DFT results

Within PBEsol, Hf3Ge2 in P4/mbm, tetragonal (biaxially strained by -1.2% in the (001) plane) is found to have a density of states within about 0.2 eV of the Fermi energy of 0.687 states/eV per atom, a strain energy of 4.549 meV atom⁻¹ and a mean in-plane stress (negative in compression) of -2.958 GPa.
SnMo2Se4Te2 in Cm, monoclinic was studied in r2SCAN (remark: doubtful: it includes the strain energy of another functional's geometry), where its ΔEf equals -0.32 eV atom⁻¹.
Ni6AgAu in P4/mmm, tetragonal (spin polarisation off) was studied in MN15-L, where its density of states within about 0.2 eV of the Fermi energy equals 2.181 states/eV per atom.
MgZrIrCo in P42/mmc, tetragonal was studied in r2SCAN, where its density equals 9.853 g/cc and its mean distance to the closest neighbouring atom equals 2.720 Å.
Within r2SCAN, Pb7Si2C3 in Cm, monoclinic is found to have a density of states within about 0.4 eV of the Fermi energy of 0.265 states/eV per atom.
ordered Cd0.75Zn0.25 in Fm-3m, cubic was studied in PET-OMAD-S (machine-learned potential), where its volume per atom equals 19.6 A^3/atom.
SnPt2Se6 in C2/m, monoclinic (+1% [010] uniaxial strain, lateral dimensions fixed) was studied in r2SCAN+D3(BJ), where its mean distance to the closest neighbouring atom equals 2.531 Å, its minimum first-shell coordination distance d_min of Pt equals 2.502 Å and its maximum distance from Pt to its first-shell neighbors equals 2.525 Å.
Ni2AgSn2 in I41/amd was studied in PBE, where its volume per atom equals 18.6 A^3/atom.
Within PBEsol, CdHgSe2 in P4/mmm (at 0.5 GPa) is found to have a volume per atom of 22.5 A^3/atom.
KSrP in P4/nmm, tetragonal was studied in DD-RSH-CAM, where its strong optical absorption onset E_onset at 10 μm⁻¹ equals 2.817 eV, its R(589 nm) equals 19.12 %, its n at 589 nm equals 2.554, its 589 nm extinction coefficient equals 0.000, its n at 193 nm equals 1.035 and its 193 nm extinction coefficient equals 1.385.
AgCrTe2 in Cm, monoclinic was studied in HSE06 (remark: not the ground state; doubtful: so small a gap may close between the k-points), where its calculated band gap Eg equals 0.07 eV.
Within HSE06+D3(BJ), ordered VS0.8Se1.2 in P3m1, trigonal (-3.6% [1-100] uniaxial strain, lateral dimensions fixed) is found to have a calculated band gap Eg of 0.00 eV.
Within r2SCAN, MoRu2 in C2/m, monoclinic (ε_[100] = +3%, uniaxial) is found to have a maximum distance from Ru to its first-shell neighbors of 2.888 Å and an avg. transverse strain εT of -0.778 %.
TlSnGaF6 in P3, trigonal was studied in LDA, where its volume per atom equals 14.2 A^3/atom.
Fe2Pt3Pd7 in C2/m, monoclinic was studied in optB86b-vdW (remark: doubtful: it includes the strain energy of another functional's geometry), where its ΔEf equals -0.10 eV atom⁻¹.
CuFeBr2I2 in P1 was studied in HSE06, where its volume per atom equals 36.9 A^3/atom.